Calculations on Cs2Cd3Te4 (Ibam, no. 72) (temperature: 300) with Boltzmann equation in r2SCAN+rVV10 yield an average κL at room temperature (BTE, r2SCAN) of 0.53 W/m-K, a r2SCAN BTE phonon thermal conductivity κph in the direction of poorest heat conduction at room temperature of 0.44 W/m-K, a highest-to-lowest directional ratio of lattice thermal conductivity κl at room temperature obtained by solving the BTE with r2SCAN force constants of 1.31, a r2SCAN+vdW average phonon linewidth-to-frequency ratio at room temperature of 3.7 % and a coherence fraction κC/(κP + κC) at room temperature in vdW-corrected r2SCAN of 20 %.